nickel(III) chloride (P-1)
functional: r2SCAN+rVV10
magnetic moment: 0.00 μB/atom

Mn5Ni2O12 (C2/m)
functional: DFT-PBE
largest atom-resolved magnetic moment: 2.34 μB
magnetic polarization J: 0.29 T
energy advantage of parallel spin alignment over the best alternative arrangement: -144.2 meV per magnetic atom